Simulation summary

DFT-r2SCAN run on orthorhombic Mg2InPN4 (space group Pmn21) finished: electron mass (along a) = 0.23 m_e, electron mass (along c) = 0.36 m_e, electron mass (along b) = 0.37 m_e
DFT-r2SCAN run on trigonal potassium aluminium molybdate (space group P-3m1) finished: electron mass (in the ab plane) = 5.4 m_e, electron mass (along c) = 10 m_e
r²SCAN+rVV10 run on CsRb3Au2P2 (space group Pm) finished: electron mass (along b) = 0.22 m_e, electron mass (at 12° from a) = 0.52 m_e, electron mass (at 12° from the normal to the ab plane) = 0.63 m_e
DFT-r2SCAN run on orthorhombic Na2CdTiF8 (space group Cmmm) finished: electron mass (along c) = 13 m_e
DFT-r2SCAN run on orthorhombic CuScSe2 (space group Pnma) finished: electron mass (along b) = 0.44 m_e, electron mass (along c) = 1.9 m_e, electron mass (along a) = 2.5 m_e
r²SCAN+rVV10 run on monoclinic Rb2Sc2PaSe6 (space group C2/m) finished: electron mass (at 6° from a) = 1.1 m_e, electron mass (along b) = 1.5 m_e, electron mass (at 6° from the normal to the ab plane) = 2.1 m_e
r²SCAN+rVV10 run on monoclinic C6H12ClCuNO5 (space group Cc) finished: electron mass (at 5° from c) = 35 m_e
DFT-r2SCAN run on monoclinic K5AmO5 (space group C2/m) finished: electron mass (along b) = 1.5 m_e
r²SCAN+rVV10 run on monoclinic Rb2PbCeSe4 (space group P2/m) finished: electron mass (along b) = 6.8 m_e
DFT-r2SCAN run on tetragonal Li2SrSnO4 (space group I-42m) finished: electron mass (in the ab plane) = 0.54 m_e, electron mass (along c) = 0.38 m_e
DFT-r2SCAN run on BaZnP2O7 (space group P-1) finished: electron mass (at 2° from a) = 0.44 m_e, electron mass (at 8° from b) = 0.58 m_e, electron mass (at 7° from the normal to the ab plane) = 0.69 m_e
DFT-r2SCAN run on trigonal AgCuAlF6 (space group P-31c) finished: electron mass (in the ab plane) = 17 m_e
DFT-r2SCAN run on triclinic Na2TiV2Se6 (space group P-1) finished: electron mass (at 3° from c) = 2.1 m_e, electron mass (at 19° from the normal to the bc plane) = 3.7 m_e, electron mass (at 21° from [1−10]) = 11 m_e
DFT-r2SCAN run on orthorhombic LiMgVO4 (space group Cmcm) finished: electron mass (along a) = 3.1 m_e, electron mass (along b) = 6.8 m_e, electron mass (along c) = 8.3 m_e
r²SCAN+rVV10 run on monoclinic K3DySc2Te6 (space group C2/m) finished: electron mass (along b) = 0.53 m_e, electron mass (at 2° from a) = 0.54 m_e, electron mass (at 2° from the normal to the ab plane) = 1.1 m_e
DFT-r2SCAN run on monoclinic Na3Mn2TaS6 (space group C2/m) finished: electron mass (along a) = 0.72 m_e, electron mass (along b) = 0.84 m_e, electron mass (normal to the ab plane) = 4.1 m_e